Task: estimate the hybrid DFT (HSE06) result for Hf2ZrSnSe8 in No. 12.
Answer: theoretical band gap 0.00 eV

Task: estimate the hybrid DFT (HSE06) result for CsBrF in No. 139.
Answer: bulk modulus 17 GPa

Q: What does DFT (r2SCAN) give for Hf2VZn in No. 123?
A: The lattice constant a is 3.268 Å and the lattice constant c is 6.688 Å.

Task: estimate the hybrid DFT (HSE06) result for Nb10Sn7 in No. 162.
Answer: density of states within about 0.4 eV of the Fermi level 0.494 states/eV per atom

Task: estimate the DFT-LDA result for an In4GaAs5(100) slab in No. 82 (film 14.2 angstroms in thickness).
Answer: ionization potential 4.70 eV

Task: estimate the PET-OMAD-S (machine-learned potential) result for Au8ZnAl2 in No. 2.
Answer: lowest optical phonon at the zone centre (negative if imaginary) 32.45 cm⁻¹

Task: estimate the r2SCAN+D3(BJ) result for Y_Ti in 1T-TiSe2 (substitution level 1/9).
Answer: density of states within about 0.4 eV of the Fermi level 0.201 states/eV per atom

Q: What does hybrid DFT (HSE06) give for a Mg3RhCu2(110) slab in No. 123 (film 6.6 angstroms in thickness)?
A: The theoretical band gap is 0.00 eV.

Q: What does WC give for Zn_Al (6-fold site) in MgGaAlO4 in No. 8 (substitution level 1/8)?
A: The net spin moment of the cell is 1 μB and the largest spin moment on one atom is 0.237 μB.

Task: estimate the RS-DDH result for S_O (next to 4 La) in La6MoO12 in No. 148 (substitution level 1/24).
Answer: theoretical widest gap near the Fermi level 3.997 eV and theoretical gap between filled and empty levels 3.997 eV

Q: What does HSE12 give for CsCNSe in No. 62?
A: The theoretical band gap is 5.27 eV.

Q: What does MACE-MPA-0 (machine-learned potential) give for a PtFeO2(11-20) slab in No. 166 (film 5.6 angstroms in thickness)?
A: The surface energy is 0.86 J/m².